- CoPS [P21/c], (010) surface, 13.4 Å film: HSE06 electron affinity 4.5 eV
- ordered SnSe$_{1.5}$Te$_{0.5}$ [#31], 2D sheet, 2 monolayers: LDA (remark: doubtful) electron affinity 5.4 eV